Simulation summary

We ran r²SCAN+rVV10 on an interstitial silver atom in B3 MgTe and found that its binding energy Eb of one inserted Ag atom is -2.15 eV, its partial atomic volume of a single added Ag atom is 10.0 Å3 and its change in total magnetization of the cell upon insertion of one Ag atom is 1 Bohr magnetons.
We ran r2SCAN on interstitial Ag in In2W3O12 (space group Pbcn) and found that its binding energy Eb of one inserted Ag atom is -2.61 eV.
When an interstitial silver atom in tetragonal Cd14GeTe16 (space group P-42m) is calculated with r²SCAN+rVV10 (remark: may include the filling of a band), the binding energy Eb of one inserted Ag atom is -0.33 eV.
When an interstitial silver atom in orthorhombic Mg10Cd4SnTe16 (space group Imm2) is calculated with r²SCAN+rVV10 (remark: may include the filling of a band), the binding energy Eb of one inserted Ag atom is -0.08 eV.
We ran r²SCAN+rVV10 on interstitial Ag in NaScTi2Se2S4 (space group C2/m) (remark: may include the filling of a band) and found that its binding energy Eb of one inserted Ag atom is -0.35 eV.
When interstitial Ag in MgSnSe3 (space group Fddd) is calculated with r²SCAN+rVV10 (remark: in a cell of 20 atoms, may include the filling of a band), the binding energy Eb of one inserted Ag atom is -0.02 eV.